DFT results

We ran HSE06 ΔSCF on r2SCAN geometries on an In atom (with a share of the trapped electrons; neighbours O at 2.08, 2.11, 2.14 and 2.15 Å; nearest metal In at 2.96 Å; 1.88 Å from the defect) at an O vacancy (charge 0; the missing O was bonded to 3 In; nearest metals In at 1.7 Å, In at 1.9 Å, In at 2.0 Å, Zn at 3.1 Å and Zn at 3.4 Å) in amorphous InGaZnO₄ with a low mass density of 4.75 g cm⁻³ (remark: not checked against measurements; a learned potential made the glass) and found that its In 3d XPS binding energy shift vs. the mean over In atoms in the defect-free film is -0.49 eV. We ran HSE06-D3//r2SCAN+rVV10 on WCl₅ on Si(111) terminated by one H atom per surface Si atom (intact molecule, surface coverage 0.87 nm^-2) (remark: not checked against measurements) and found that its binding energy to the surface (negative if bound) is -0.69 eV. When the band of the Si-N stretch of NH2 bonded to Si (mixed with the bend of CH bonded to two C and Hf; motion of the slab's own bonds; one mode per cell) at the reacting site after the step N-H* + Hf(MeCp)2Me(OMe) → N-Hf(MeCp)2(OMe)* + CH4 on NH₂/NH-terminated β-Si₃N₄(0001) (6.0 NH₂ nm⁻², 6.0 NH nm⁻²) (A_cell = 1.5 nm²) is calculated with rev-vdW-DF2 (remark: the product may have lower forms), the mean bond length ⟨r⟩ of the stretching bonds is 1.743 angstrom. We ran HSE06 (partly with r2SCAN force constants) + T-matrix on La replacing Ga in gallium mononitride (zero net charge) (remark: not checked against measurements; from a small supercell, whose images affect the defect strongly) and found that its resonance frequency for phonon scattering is 2.6 THz. When the reaction N-H* + TiCl4 → N-TiCl3* + HCl (first ligand exchange) on AlN(10-10), with one NH2 on each top Al and one H on each top N (0.93 nm² cell) is calculated with ωB97M-V//r2SCAN+rVV10 (remark: not checked against measurements; other bonds change too), the reaction energy from separated reactants to separated products is -0.83 eV, the reaction energy ΔE, separated reactants → adsorbed products (before desorption) is -2.32 eV and the energy of desorption of the gaseous product is 1.48 eV. We ran harmonic transition-state theory on optB88-vdW//rev-vdW-DF2 on the reaction H2O* + F* → HF* + OH* on Ru(0001) (remark: the same calculation in rev-vdW-DF2 missed its lab check on barriers; a lower minimum lies just before the saddle) and found that its log10 of the forward rate constant in s⁻¹ at 200 °C, per site at unit coverages is 9.9, its log10 of the forward rate constant in s⁻¹ at 300 °C, per site at unit coverages is 10.3 and its log10 of the forward rate constant in s⁻¹ at 400 °C, per site at unit coverages is 10.7. We ran r2SCAN on HSE06 geometries on N replacing O paired with H in an interstitial position in m-zirconium(IV) oxide (charge -1, spin 1/2, on the O site with 3 Zr at a mean 2.09 Å, about C1 symmetry, nucleus: Zr with 7 O at 2.09 to 2.27 Å, 3.3 Å from the atom with the most spin) (remark: not checked against measurements; this charge is never the stable one) and found that its ⁹¹Zr quadrupole coupling constant CQ is -15.7 MHz. We ran r2SCAN+rVV10 on the band of the bend of CH bonded to two C and Hf (mixed with the C-C stretch of CH bonded to two C and Hf; the highest in wavenumber of 6 such; 2 modes per cell) at the reacting site after the step O-H* + HfCp(NMe2)3 → O-Hf(C5H5)(NMe2)2* + HNMe2 on Q³ α-cristobalite SiO₂(101) surface (4.9 SiOH nm⁻²) (A_cell = 1.6 nm²) (remark: the product may have lower forms) and found that its portion of the band attributable to the stated motion is 48 %. We ran PBEsol + Landauer transport on the Σ3 (111) symmetric tilt grain boundary about the [1-10] axis in CsCl-type RuAl, with Cl substituting for Ru (3.24 solute atoms/nm²) (remark: the same calculation in r2SCAN missed its lab check on pure metals' clean boundaries; the solute changed the boundary's structure; the functionals differ widely on the added resistance; may not be converged) and found that its additional specific resistance due to the solute is -0.010 fΩ m², its specific resistance is 1.48 fΩ m², its average reflection probability R is 67.3 % and its area-normalized Landauer conductance is 0.4535 ×10¹⁵ S/m². When w-AlN:(Be,O) with Be substituting 4.17% of cations and O substituting 4.17% of anions (zero stress, single Al₄₆Be₂N₄₆O₂ SQS, lowest-energy unconstrained switching path found, 48 f.u. reversed) is calculated with DFT (LDA) (remark: not checked against measurements), the ΔEsw (switching barrier) is 92.8 meV per formula unit. When the reaction Si-H + NH3 → Si-NH2 + H2 of one molecule with one Si-H bond in a-SiCN:H (21 at.% H, Si₄₆N₃₂C₂₆H₂₈) (local environment of one typical 1.49 Å bond: 1 H, 1 N and 2 C around the attacked Si, 1 Si on the leaving H) is calculated with r2SCAN on r2SCAN+rVV10 geometries (remark: barely checked against measurements; the glass is a bond-switching model; this glass's gap and easiest reactions may be those of defects; probably about 0.2 eV too low, to judge by coupled cluster on molecules; the highest of 2 saddles; a higher saddle may lie on the way), the transition-state energy relative to the gas-phase molecule and pristine glass is 2.09 eV. When TiF₄(g) + 4 SiH₃N(CH₃)₂(g) → TiSi₂(s) + 4 CH₃NCH₂(g) + 2 SiF₂(g) + 8 H₂(g) is calculated with RPBE//rev-vdW-DF2 (remark: this method missed its lab check, putting depositions too far uphill), the electronic energy change of the reaction, ΔE is 7.10 eV, the reaction Gibbs energy at 200 °C with all gaseous species at partial pressures of 1 bar is 0.66 eV, the reaction Gibbs energy at 300 °C with all gaseous species at partial pressures of 1 bar is -0.47 eV and the reaction Gibbs energy at 400 °C with all gaseous species at partial pressures of 1 bar is -1.61 eV. We ran DFT-HSE06 on Mg on Ga's site next to interstitial H in β-Ga2O3 in C2/m (charge +1, spin 1/2, on the Ga site with 6 O at a mean 2.00 Å, about C1 symmetry, nucleus: O with 2 Ga at 1.92 to 2.11 Å and 1 Mg at 2.13 Å, with the most spin) and found that its smallest-magnitude principal value of the ¹⁷O hyperfine tensor is 75.5 MHz, its ¹⁷O HFC principal value Aii (second largest in magnitude) is 77.8 MHz, its largest-magnitude principal value of the ¹⁷O hyperfine tensor is -312 MHz and its core-polarisation term of the isotropic ¹⁷O HFCC is 110 MHz. We ran DD-PBE0 on HSE06 geometries on the NV center in carbon in No. 227 (net charge -1, S = 1 spin state, roughly trigonal (C_3v)) and found that its sum of C atomic spin populations is 1.99 electrons and its sum of N atomic spin populations is 0.01 electrons. We ran RPBE + transition-state theory with r2SCAN vibrations on a missing Al atom in Pt₂Al₃ in No. 164 (remark: the same calculation in r2SCAN missed its lab check on diffusion in compounds) and found that its base-10 logarithm of the point-defect diffusivity (cm²/s) at 300 °C for migration within the basal plane is -10.5. We ran DFT-r2SCAN on a Si dangling bond (backed by two Si and one Ge, a model of the Pb1 centre) near the interface of SiO₂/Si₀.₇₅Ge₀.₂₅(001) strained to Si (1.0 Å into the Si0.75Ge0.25 from interface 1, total charge 0, reaction: Si-H + HF → Si-F + H2) (remark: one path at one site in one model; the products have a lower arrangement; not checked against measurements) and found that its Ea,rev is 1.50 eV. When the elementary step CH₃CH₂OH* + I* → CH₃CH₂O* + HI* on Mo(110) is calculated with r2SCAN+rVV10//rev-vdW-DF2 (remark: not checked against measurements), the ΔrE for separately adsorbed species is 0.94 eV. We ran ωB97M-V without VV10//ωB97X-D3(BJ) on gaseous SnH3(tBu) (name: (tert-butyl)trihydridotin) and found that its dipole moment μ is 0.92 D. We ran DFT-r2SCAN on a Ga atom (neighbours O at 1.88, 1.94, 1.94, 1.97 and 1.98 Å; nearest metal In at 3.01 Å; 3.2 Å from the defect) at interstitial H (charge +1; as a hydroxyl; nearest metals Ga at 2.3 Å, In at 2.5 Å, Ga at 2.7 Å, Ga at 2.8 Å and In at 3.1 Å) in amorphous In-Ga oxide (In:Ga = 1:2) (remark: such values missed their lab check; a learned potential made the glass) and found that its ⁷¹Ga quadrupolar coupling constant C_Q is 22.3 MHz and its EFG tensor asymmetry is 0.71. When an Al atom (bonded to 3 O at 1.70 to 1.86 Å and 1 As at 2.45 Å; 1.3 Å into the amorphous Al2O3 from the interface) in a stack of Al₂O₃/In₀.₅Ga₀.₅As(110) interface is calculated with HSE06 ΔSCF (remark: atoms' shifts narrowly missed their lab check; one small model of the interface; the alloy is an ordered stand-in; the frozen core made Al's shifts 12% off in test molecules), the Al 2p XPS peak shift towards higher binding energy from the average position inside the amorphous Al₂O₃ is -1.45 eV. When the gas-phase DI channel e⁻ + TaF(OH) → 2e⁻ + Ta(OH)⁺ + F is calculated with r2SCAN-D4//ωB97X-D3(BJ) (remark: not checked against measurements; a ground state's spin is unsure), the thermochemical reaction threshold ΔE(0 K) is 13.63 eV. When the gas-phase dissociative electron attachment e⁻ + Mo(CF3)Cl5 → Mo(CF3)Cl4 + Cl⁻ is calculated with ωB97M-V//ωB97X-D3(BJ) (remark: not checked against measurements), the thermochemical reaction threshold ΔE(0 K) is -2.34 eV. When Rh(CH2CHCH2)3 adsorbed on Rh(211) is calculated with rev-vdW-DF2 (remark: this method missed its lab check on binding energies; some starts fell apart, so it may be short-lived), the ΔG of adsorption at 200 °C and a pressure of 10 Pa, harmonic adsorbate model is -3.02 eV, the ΔG of adsorption at 300 °C and a pressure of 10 Pa, harmonic adsorbate model is -2.73 eV and the ΔG of adsorption at 400 °C and a pressure of 10 Pa, harmonic adsorbate model is -2.45 eV. When the gas-phase reaction WOF4 + NH3 → WOF3(NH2) + HF is calculated with PBE0-D3(BJ) (remark: not checked against measurements), the reaction enthalpy change, ΔH_rxn (298 K) is 51.6 kJ/mol and the entropy change of the reaction at 298 K and 1 bar is 7 J/(mol K). When an O vacancy in the near-interface region of crystalline monoclinic HfO₂(001) on amorphous SiO₂ (in monoclinic HfO₂, 3.4 Å from interface 1, at a 3-Hf coordinated site) is calculated with DFT-HSE06 (remark: one site in one model; this method missed its lab check; includes rebonding), the offset ΔQ of the potential energy minima in the configuration coordinate diagram, 0/-2 is 9.2 amu^½ Å. We ran DFT-HSE06 on N replacing O in zinc monoxide (charge 0, spin 1/2, about Cs symmetry, nucleus: Zn with 1 N at 1.96 Å and 3 O at 1.97 to 1.99 Å, 1.96 Å from the atom with the most spin) (remark: its structure isn't quite that of the measured centre; the isotropic part lacks core polarization) and found that its ⁶⁷Zn principal hyperfine coupling constant (smallest in magnitude) is -6.43 MHz, its intermediate-magnitude principal value of the ⁶⁷Zn hyperfine tensor is -18.4 MHz and its principal component of A(⁶⁷Zn) with the largest absolute value is -19.3 MHz. When slip by 1/6[-1-12] on (111) in hafnium(IV) carbide in No. 225 is calculated with PBEsol on r2SCAN geometries (remark: not checked against measurements), the γ-surface energy at the full slip vector, atoms relaxed only perpendicular to the slip plane is 2921 mJ/m². We ran ωB97M-V//ωB97X-D3(BJ) on the gas-phase dissociative electron attachment e⁻ + GeMe2(tBu) → GeMe2 + tBu⁻ (remark: not checked against measurements; a structure keeps a stray imaginary mode) and found that its thermochemical reaction threshold ΔE(0 K) is 1.78 eV. We ran DFT-r2SCAN on a Zn atom (bonded to 4 O; 2.77 Å from the defect) at interstitial H (charge -1; as H on metal; nearest metals Zn at 1.7 Å, Zn at 1.7 Å, Zn at 2.5 Å, Zn at 2.7 Å and Zn at 2.8 Å) in amorphous In-Zn-O with In:Zn = 1:3 (remark: such values missed their lab check; a learned potential made the glass; usually not the lowest form at this charge) and found that its nuclear quadrupole coupling constant C_Q of ⁶⁷Zn is 30.5 MHz and its EFG tensor asymmetry is 0.75. When monoclinic HfO₂ (P21/c) alloyed with Lu and Nb at 3.12% and 3.12% of the metal sites, respectively (unstressed, disorder represented by a single Hf₃₀LuNbO₆₄ quasirandom cell) is calculated with r2SCAN+rVV10, the mean net Bader charge of Lu is 2.21 e, the mean net Bader charge of Hf is 2.72 e, the mean net Bader charge of Nb is 2.88 e and the mean net Bader charge of O is -1.36 e. We ran a collision-limit estimate on ωB97M-V//PBE0-D3(BJ) on the gas-phase reaction Ru(CO)3(tBu-dad) → Ru(CO)3 + tBu-dad (tBu-dad: 1,4-di-tert-butyl-1,4-diazabutadiene) (remark: not checked against measurements; unsure, as CCSD(T) disagrees) and found that its log10 k∞ (s⁻¹), upper bound, 200 °C is -4.7, its log10 k∞ (s⁻¹), upper bound, 300 °C is -0.2 and its log10 k∞ (s⁻¹), upper bound, 400 °C is 3.0. We ran a collision-limit estimate on ωB97M(2)//PBE0-D3(BJ) on the gas-phase reaction Fe(chd)(CO)3 → Fe(CO)3 + chd (chd: 1,3-cyclohexadiene) (remark: not checked against measurements; far from the other functionals) and found that its log10 k∞ (s⁻¹), upper bound, 200 °C is -24.4, its log10 k∞ (s⁻¹), upper bound, 300 °C is -16.4 and its log10 k∞ (s⁻¹), upper bound, 400 °C is -10.8.